DFT results

Si(100)-p(2×2) (clean, buckled dimers), surface Si atom (bonded to 3 Si, and to N of the adsorbate; 0.3 Å below the adsorbate-free surface's top heavy atom) beside the adsorbed product of the step HfCp(NMe2)3 → Hf(C5H5)(NMe2)2* + NMe2*, surface coverage 0.85 nm⁻²; r²SCAN on r²SCAN+rVV10 geometries (remark: the product may have lower forms); Bader charge on Si in the ground state: 0.38 e; Bader charge on Si in the core-hole state, including the charge of the hole: -0.49 e
2H-MoS2 in P63/mmc, No. 194, substitutional Sc impurity at the Mo site; G0W0@r²SCAN + r²SCAN+rVV10 relaxation energies (remark: less sure for a partly filled d or f shell; a doubtful quasiparticle; not converged with the cell's size; not checked against measurements); charge-state transition level (0/-1) referenced to the VBM: 0.18 eV